We ran DFT (PBEsol) on Hf3WPd4Si4 (Pm) and found that its density of states within about 0.4 eV of the Fermi level is 0.466 states/eV per atom and its energy of mixing from WPdSi and HfPdSi in the Pnma structure is 3.553 meV/atom.